{"formula": "TaMo", "sg": "Cmmm", "xc": "PBEsol", "shear sound speed (polycrystalline) [km/s]": 2.468, "Debye temperature derived from elastic moduli [K]": 325.1}